Computed values

According to DFT (PBEsol), LuScInF$_7$ (space group No. 38) (remark: doubtful: the cell and its end members may not have kept one structure) has a ΔH$_{mix}$ relative to Sc$_2$InF$_7$ (Cmmm) and Lu$_2$InF$_7$ (Cmmm) of 7.965 meV per atom.